[PET-OMat-S (machine-learned potential)] Ti3CoNi4Si4 (Pm): formation energy = -0.71 eV/atom
[PW91] Pb2SSe (R3m) (remark: doubtful: it includes the strain energy of another functional's geometry): formation energy = -0.44 eV/atom
[DFT (PBE)] AgCuGa2Se4 (I-4), -1% biaxial strain in the (001) plane: strain normal to the (001) plane = 1.248 %
[non-SCC DFTB (tight binding)] SiO2 (I-4), -0.75% biaxial strain in the (110) plane (remark: doubtful): energy relative to the unstrained cell = 0.347 meV/atom, mean in-plane stress, positive in tension = -0.493 GPa
[PBE0] ordered Hf0.5Zr0.5O2 (P2_1/m): calculated band gap = 6.87 eV
[DFT (PBEsol)] FeNiB2 (Amm2), +2.25% shear strain between [001] and [010]: mean distance to the nearest neighbour = 1.951 Å, shortest distance from Ni to its first shell of neighbours = 2.069 Å, longest distance from Ni to its first shell of neighbours = 2.142 Å
[HSE06@PBE] ordered Al0.5Ga0.5P0.75As0.25 (Pm), at 0.5 GPa: calculated smallest direct gap = 2.134 eV
[DFT (PBE)] MgAg2Al (Fm-3m): density = 6.401 g/cm³, mean distance to the nearest neighbour = 2.823 Å, lattice constant a = 6.519 Å, mean distance from the Al site to its 8 nearest neighbours = 2.823 Å
[DFT (PBE)] YSc2InN4 (I4/mmm) (remark: doubtful): hole mass (harmonic mean over directions) = 0.394 m_e
[PBE+D3(BJ)] As2P5Br3 (Cm): density = 4.077 g/cm³, mean distance to the nearest neighbour = 2.436 Å, lattice constant a = 11.18 Å, lattice constant b = 3.473 Å, lattice constant c = 11.72 Å, β of the conventional cell = 102.8 °
[PET-OMat-S (machine-learned potential)] WO2Te (P4/mmm): volume = 21.0 Å³/atom
[DFT (PBEsol)] wurtzite MgO (P6_3mc), +1.6% uniaxial strain along [11-20], other dimensions held: calculated band gap = 3.25 eV [lab value: unstrained MgO (magnesia, Fm-3m): band gap 7.8 eV]
[DFT-LDA] Sr2TiZrO6 (P4mm): formation energy = -3.62 eV/atom
[DFT (PBEsol)] NaSbTe2 (P4/mmm): formation energy = -0.34 eV/atom
[MACE-MPA-0+D3(BJ) (machine-learned potential)] ordered MgBr0.5Cl1.5 (C2/m): formation energy = -2.02 eV/atom
[DFT (PBE)] ordered Hf0.75Zr0.25O2 (Amm2) (remark: doubtful): hole mass (harmonic mean over directions) = 1.270 m_e
[PBE+D4] AgZn (R-3m), on the lattice of CuZn: density of states within about 0.2 eV of the Fermi level = 0.236 states/eV per atom, mean Fermi velocity = 12.91 10⁵ m/s
[PBE+D3(BJ)] ordered Zr0.5Ti0.5S2 (P-3m1), +2.4% biaxial strain in the (0001) plane: energy relative to the unstrained cell = 10.86 meV/atom, mean in-plane stress, positive in tension = 3.633 GPa
[AM05] CoPtSi2 (Pmm2) (remark: doubtful): density of states within about 0.2 eV of the Fermi level = 0.501 states/eV per atom
[PET-OMat-S (machine-learned potential)] HfSi (Cmmm), on the lattice of TiSi (remark: without LO-TO splitting): highest zone-center phonon = 408 cm-1
[DFT (PBEsol)] Na3BiO4 (Cmmm), -1.6% biaxial strain in the (001) plane (remark: without LO-TO splitting): highest zone-center phonon = 563 cm-1
[r2SCAN meta-GGA] Mg3Ag4In (R-3m), +1% biaxial strain in the (0001) plane: volume = 18.6 Å³/atom
[rev-vdW-DF2] AlBN2 (Pmma): formation energy = -0.92 eV/atom
[HSE06@PBE] Sn2S3Se (Imm2), -1.2% uniaxial strain along [100]: calculated band gap = 1.34 eV